Calculated properties

| Compound | Space group | measured | Functional | E_f [eV per atom] |
|---|---|---|---|---|
| Ruddlesden-Popper Sr2ZrO4 | I4/mmm | - | DFT (r2SCAN) | -3.38 |
| monoclinic Mo₂CrO₆ | P2₁/c, no. 14 | - | DFT (PBE) | -1.93 |
| RbGaBr3 | Fm-3m | - | rev-vdW-DF2 | -1.16 |
| FeThI5Br | P1 | - | r²SCAN+U+rVV10 | -1.09 |
| Co9O8Cl2 | P-4m2 | - | DFT (r2SCAN) | -1.08 |
| CoFeF8 | P-1 | - | r²SCAN+U | -1.89 |
| allabogdanite (diiron phosphide) | Pnma, no. 62 | Fe2P (P-62m): formation enthalpy = -160.2 kJ/mol (298 K) | DFT (PBE) | -0.48 |
| orthorhombic Mn₄O₂I₃Br | Amm2, no. 38 | - | DFT (r2SCAN) | -1.24 |
| hexagonal magnesium silver antimonide | P6̄2m, no. 189 | - | DFT (r2SCAN) | -0.20 |
| monoclinic Sn₂Ti₅S₁₂ | P2/m, no. 10 | - | r²SCAN+rVV10 | -1.27 |
| LiBaP | P63/mmc | - | r²SCAN+rVV10 | -1.12 |
| tetragonal Ba₄Se₂H₂F₈ | I4/mmm, no. 139 | - | r²SCAN+rVV10 | -3.11 |
| tetragonal Pd₂MnYSb₂ | P4̄m2, no. 115 | - | DFT (PBE) | -0.62 |
| matlockite-type lanthanum oxyiodide | - | - | DFT (PBE) | -2.79 |
| rhombohedral Mg₅SrN₄ | R3m, no. 160 | - | DFT (r2SCAN) | -0.81 |
| tetragonal FrIF | I4/mmm, no. 139 | - | DFT (r2SCAN) | -1.88 |